First-principles data

Q: What does r2SCAN give for the titanium niobium carbide Ti₅NbC₅ (space group C2/m)?
A: The volume is 11.3 Å³ per atom.

Task: estimate the HSE06 result for 16H polytype of CdI₂ (space group P6₃mc).
Answer: computed band gap 3.20 eV
Experimentally, CdI2 (phase not stated) has a band gap of 3.5 eV.

Task: estimate the r2SCAN+rVV10 result for Li3P (space group P63/mmc).
Answer: lattice thermal conductivity along a at 300 K by the Boltzmann equation in r2SCAN 3.77 W/(m K), lattice thermal conductivity along b at 300 K by the Boltzmann equation in r2SCAN 3.77 W/(m K), lattice thermal conductivity along c at 300 K by the Boltzmann equation in r2SCAN 3.51 W/(m K), free path beyond which half of the heat is carried at 300 K by the Boltzmann equation in r2SCAN 9.8 nm, mean lattice thermal conductivity with one isotope of each element at 300 K by the Boltzmann equation in r2SCAN 3.72 W/(m K) and share of the heat-carrying phonons' scattering that is by four-phonon collisions at 300 K by the Boltzmann equation in r2SCAN 10.5 %

Task: estimate the HSE06 result for the bismuth copper oxide BiCuO₂ (space group P2₁/m).
Answer: computed least direct gap 2.18 eV

Task: estimate the r2SCAN result for Ag₂In₂TeS₃ (space group C2).
Answer: lattice thermal conductivity in its best direction at 300 K by the Boltzmann equation in r2SCAN 0.94 W/(m K)

Task: estimate the HSE06 result for rhombohedral Sb2Te3 (space group R-3m).
Answer: computed least direct gap 0.48 eV

Q: What does Meep, on r2SCAN give for PrZrIr intermetallic (space group P4/nmm)?
A: The contrast of the mask's dense lines is 92.3 % and the mask's difference in best focus between two pitches is 13.1 nm.

Q: What does r2SCAN give for Ta₄GeB (space group P4/mcc)?
A: The formation energy is -0.52 eV per atom.

Q: What does r2SCAN+rVV10 give for alpha-PdBi₂ (space group C2/m)?
A: The spin polarisation of the current, negative for the minority spin is 0.00 %, the root-mean-square Fermi velocity is 8.04 10⁵ m/s, the lowest plasma frequency of any direction is 4.28 eV, the resistivity times mean free path is 17.1 10⁻¹⁶ Ω m², the resistivity times mean free path, along the best axis is 15.2 10⁻¹⁶ Ω m² and the resistivity times mean free path, along the worst axis is 22.2 10⁻¹⁶ Ω m².

Task: estimate the r2SCAN result for the (011) surface of La4CoNi (space group P21/m) (no spin).
Answer: surface energy 0.65 J/m²

Q: What does r2SCAN+rVV10 give for the (010) face of tin sulfide SnS (space group Cmcm)?
A: The surface energy is 0.16 J/m².

Q: What does r2SCAN give for the (311) face of TiW₂Re intermetallic (space group F4̄3m)?
A: The surface energy is 3.68 J/m².

Q: What does r2SCAN give for Y2Cu2In (space group P4/mbm)?
A: The bulk modulus is 77 GPa.

Task: estimate the r2SCAN result for Hf₆ON₂ (space group P3̄1m).
Answer: plasma energy in r2SCAN 2.66 eV, resistivity at 300 K of a square wire 8 nm wide in r2SCAN 127.8 μΩ cm, phonon-limited resistivity at 77 K by Ziman's formula in r2SCAN 15.85 μΩ cm, Drude lifetime of the electrons at 300 K in r2SCAN 6.3 fs, rise of the phonon-limited resistivity with temperature at 300 K in r2SCAN 0.392 % per K and ratio of the highest to the lowest resistivity by direction 1.03

Task: estimate the r2SCAN result for the (010) face of strontium nickel germanide Sr₂Ni₃Ge₅ (space group Ibam) (nonmagnetic calculation).
Answer: work function 3.67 eV

Task: estimate the AMSET without the carriers' screening of phonons (r2SCAN's bands fitted to HSE06's, with spin-orbit coupling) result for the calcium gallium oxide CaGa₄O₇ (space group C2/c).
Answer: share of polar phonons in the pure crystal's scattering of electrons at 900 K 99 %, ratio of the best axis's peak power factor with electrons at 900 K by AMSET to the worst axis's at that doping 1.0, peak power factor with electrons at 900 K by AMSET along the best axis 2.0 μW/(cm K²), conductivity with 10¹⁹ electrons per cm³ at 900 K by AMSET 11 S/cm and mobility with 10¹⁹ electrons per cm³ at 900 K by AMSET 7 cm²/(V s)

Q: What does PBEsol give for TlLa4Se3 (space group I4/mmm)?
A: The density is 7.15 g/cm³, the energy above competing phases is 35 meV/atom and the states at Fermi level is 0.42 per eV per atom.

Q: What does r2SCAN give for the (001) face of calcium terbium ruthenium oxide Ca₂TbRuO₆ (space group P2₁/c)?
A: The surface energy is 1.23 J/m².

Task: estimate the r2SCAN result for the (112) face of Ta₂Co intermetallic (space group I4/mcm) (nonmagnetic calculation).
Answer: work function 4.34 eV

Q: What does HSE06 give for RbCdScTe3 (space group Cmcm)?
A: The highest vibration at Γ, without the longitudinal shift, in HSE06 is 225 cm⁻¹, the scattering efficiency of the strongest Raman line above 50 cm⁻¹ in HSE06 is 1089.5 10⁻⁹ per cm and steradian, the scattering efficiency of all the Raman lines above 50 cm⁻¹, longitudinal ones aside, in HSE06 is 2720.8 10⁻⁹ per cm and steradian and the share of the strongest Raman line in the spectrum's area, in HSE06 is 40 %.

Task: estimate the PBE0, of the electrons alone, at long wavelengths result for SrZnB₂O₅ (space group C2).
Answer: birefringence 0.112 and refractive index 1.654

Q: What does r2SCAN give for CaZrGeO₅ (space group P1̄)?
A: The lattice thermal conductivity in r2SCAN at 300 K in the best direction is 3.13 W/(m K).

Task: estimate the TASK result for CuAlSiO₄ (space group R3c).
Answer: computed excess of the least direct gap over the band gap in TASK 0.00 eV

Task: estimate the AMSET without the carriers' screening of phonons (r2SCAN's bands fitted to HSE06's, with spin-orbit coupling) result for Cd3Te2Se (space group Imm2) (temperature: 600, bands: hse06, carriers: holes, doping: 19).
Answer: mobility of holes at 600 K by AMSET 18 cm²/(V s), mobility of holes at 600 K by AMSET along the second-best axis 16 cm²/(V s), share of polar phonons in the pure crystal's scattering of holes at 600 K 94 %, rate at which polar phonons scatter holes in the pure crystal at 600 K 151.7 per ps, mobility with 10¹⁹ holes per cm³ at 600 K by AMSET 15 cm²/(V s) and conductivity with 10¹⁹ holes per cm³ at 600 K by AMSET 25 S/cm